Simulation summary

monoclinic Ba<sub>3</sub>Sc<sub>2</sub>ZrSO<sub>8</sub> in C2/m by HSE (remark: doubtful: the cell and its end members may not have kept one structure) => energy of mixing from Ba3Sc2ZrO9 and Ba3Sc2ZrS9 in the P-3m1 structure -21.25 meV/atom